Task: estimate the DD-RSH-CAM result for arsenic at the zirconium position ($\mathrm{As_{Zr}}$) in HZO (space group P2$_1$, monoclinic) (ordered phase of the alloy).
Answer: distance from the As atom to its nearest neighbour, O (charge +1) 1.78 Å, displacement of the As atom from the lattice site (charge +1) 0.27 Å, distance from the As atom to its nearest neighbour, O (charge -1) 1.80 Å and displacement of the As atom from the lattice site (charge -1) 0.44 Å

Q: What does r2SCAN meta-GGA give for arsenic at the magnesium position ($\mathrm{As_{Mg}}$) in magnesium oxide?
A: The distance from the As atom to its nearest neighbour, O (charge -3) is 1.92 Å and the displacement of the As atom from the lattice site (charge -3) is 1.03 Å.